Computed values

orthorhombic tellurium hexafluoride by r²SCAN+rVV10 => electron effective mass along b 1.1 m_0, a-axis electron effective mass 1.1 m_0, c-axis electron effective mass 1.1 m_0